DFT results

Calculations on F_O-Ga_Mg in magnesia (charge +1, spin 1/2, about C4v symmetry, nucleus: Mg with 6 O at 2.07 to 2.11 Å, 4.24 Å from the atom with the most spin, mean of 4 alike) with HSE06 hybrid DFT (remark: this charge is never the stable one) yield a quadrupole coupling eQVzz/h of ²⁵Mg of -0.74 MHz, a net spin on the atom (in its Voronoi cell) of 0.008 electrons, a net s spin on the atom (in its PAW sphere) of 0.002 electrons, a net p spin on the atom (in its PAW sphere) of 0.001 electrons and a net d spin on the atom (in its PAW sphere) of 0.001 electrons.